Sc2CoCuSn2 (P3m1), (10-12) surface, no spin by GGA-PBEsol → surface energy 1.26 J/m2